First-principles data

GLLB-SC predicts that MgPbSe2 [#156] has an electron effective mass of 0.47 m_e.